Computed values

ThIr2Si2 (space group I4/mmm) by r2SCAN -> electron-phonon resistivity at 300 K 19.3 μΩ·cm
LaI (space group R-3m) by r2SCAN -> electron-phonon resistivity at 300 K 39.0 μΩ·cm
ZrNi2Sb (space group P63/mmc) by PBEsol -> electron-phonon resistivity at 300 K 52.1 μΩ·cm
Ga2Zr (space group Fd-3m) by PBEsol -> electron-phonon resistivity at 300 K 26.4 μΩ·cm